According to rev-vdW-DF2//r2SCAN+rVV10, the reaction GaCl3 → GaCl2* + Cl* at a full inhibitor layer of aniline (bound by aniline + OH* → C6H6N* + H2O; 4.5 per nm²), less one molecule per cell, on amorphous Al$_{2}$O$_{3}$ with 7.2×10¹⁴ OH/cm² (1.11 nm² cell) (remark: not checked against measurements; one patch of a glass that a learned potential made; the slab has a lower form; the top may be a constrained point on the way into the layer) has a transition-state energy (relative to the separated reactants) of -0.77 eV and a shift of the transition-state energy by the inhibitor (inhibited less uninhibited surface, each at its best site) of 0.70 eV.
At the r2SCAN+rVV10 level, the reaction Ru(dmpd)* + H2 → RuH(dmpd)* + H* (with that H on an atom that held the fragment) on hydroxylated monoclinic ZrO2(-111), with 4.5 bridging OH per nm², carrying the product of O-H* + Ru(dmpd)2 → O-Ru(dmpd)* + Hdmpd (1.33 nm² cell) (remark: not checked against measurements; the precursor's own reaction is doubtful) shows a transition-state energy (relative to the separated reactants) of 0.41 eV and a reaction energy (from the separated reactants to the adsorbed products) of -0.46 eV.
At the rev-vdW-DF2//r2SCAN+rVV10 level, the reaction Hf(NMe2)4 → C8H23HfN4* + H* (by C-H scission; Hf(NMe2)4 = tetrakis(dimethylamido)hafnium) at a full inhibitor layer of (tert-butyl)(dimethylamino)dimethylsilane (bound by SiMe2(tBu)(NMe2) → SiC8H20N* + ½ H2; 2.0 per nm²) on bare W(110) (1.48 nm² cell) (remark: not checked against measurements; the inhibitors move aside, over an unknown barrier) shows a transition-state energy (relative to the separated reactants) of 1.94 eV, an activation barrier (from the adsorbed state) of 2.57 eV and a shift of the transition-state energy by the inhibitor (inhibited less uninhibited surface, each at its best site) of 4.98 eV.
According to r2SCAN+rVV10, the reaction O-[C4H12NSi]* + Hf(OiPr)4 → O-Hf(OiPr)3* + [C4H12NSi]OiPr (Hf(OiPr)4 = tetraisopropoxohafnium) at a full inhibitor layer of bis(dimethylamino)dimethylsilane (bound by SiMe2(NMe2)2 + H* → SiC4H12N* + C2H7N; 1.7 per nm²), less one molecule per cell, on amorphous HfO$_{2}$ with 6.7×10¹⁴ OH/cm² (1.19 nm² cell) (remark: not checked against measurements; one patch of a glass that a learned potential made) has a transition-state energy (relative to the separated reactants) of -0.33 eV, a reaction energy (from the separated reactants to the adsorbed products) of -1.25 eV and a reaction energy (from the separated reactants to the separated products) of -0.21 eV.